* rhombohedral antimony in R-3m: DFT-LDA (remark: doubtful) electronic density of states near the Fermi level (within about 0.4 eV) 0.162 states/eV per atom
* Tl2VCS in P-6m2, Pb substituting for Tl, 7.14% Pb: DFT (PBE) electronic density of states near the Fermi level (within about 0.4 eV) 0.521 states/eV per atom, near-EF spin polarization 58.16 %, total magnetization of the cell 7.219 μ_B, largest local spin magnetic moment μ_spin 0.999 μ_B